DFT results

Within DFT (LDA), tetragonal InAl$_{2}$Sb$_{3}$ (I-4m2, No. 119) is found to have an isotropic shear modulus μ (Hill approximation) of 27.95 GPa, a VRH-averaged elastic modulus E of 71.50 GPa, a stiffness matrix element C11 of 96.84 GPa, a stiffness matrix element C12 of 24.35 GPa and a stiffness matrix element C13 of 41.11 GPa.
Within BKS (force field), SiO2 (Fd-3m) (-1% biaxial strain in the (110) plane) is found to have an energy difference ΔE with respect to the unstrained lattice of 2.870 meV per atom and an average in-plane stress (tensile positive) of -2.720 GPa.
Within MACE-MPA-0 (machine-learned potential), full-Heusler TaFe$_{2}$Al (Fm-3m, No. 225) is found to have an E$_{f}$ of -0.42 eV/atom.
Within GW (G0W0 from PBE), rhombohedral ScSbO$_{3}$ (R-3, No. 148) is found to have a computed energy gap of 3.83 eV.
Within DFT-PBEsol, NiAuAg6In4 (Cm) (-1% biaxial strain in the (010) plane) is found to have a volume of 17.5 Å³ per atom.
Within optB88-vdW, W3ReSe2Te6 (Pm) is found to have a density of electronic states g(E) within roughly 0.4 eV on either side of the Fermi level of 0.351 states/eV per atom.
Within DFT (LDA), orthorhombic YInAl$_{2}$N$_{4}$ (Pmm2, No. 25) is found to have a directionally averaged hole effective mass (harmonic mean) of 0.373 m_e.
Within DFT (r2SCAN), cubic MgTi$_{2}$O$_{4}$ (Fd-3m, No. 227) ((001) biaxial strain, ε = -0.8%) is found to have a volume of 10.7 Å³ per atom.
Within DFT-PBEsol, tetragonal ordered Hf$_{0.75}$Zr$_{0.25}$O$_{2}$ (P-4m2, No. 115) ((100)-plane biaxial strain: +1.6%, cell clamped out of plane) is found to have a nearest-neighbor distance averaged over all atoms of 2.072 Å, a minimum first-shell distance around Zr of 2.067 Å and a longest Zr bond length in the first coordination shell of 2.083 Å.
Within DFT-PBEsol, a sheet of TaWSe4 (+0.5% uniaxial strain in its plane, at right angles to a shortest lattice vector) is found to have a WF of 5.37 eV.
trigonal LiPdGaCl$_{6}$ (P-31c, No. 163) was studied in MACE-MPA-0 (machine-learned potential), where its volume equals 21.1 Å³ per atom.
Within DFT-PBE, Al3NAs2 (I-4m2) is found to have an isotropic shear modulus μ (Hill approximation) of 47.89 GPa, a VRH-averaged elastic modulus E of 121.9 GPa, a stiffness matrix element C11 of 169.8 GPa, a stiffness matrix element C12 of 49.23 GPa and a stiffness matrix element C13 of 66.53 GPa.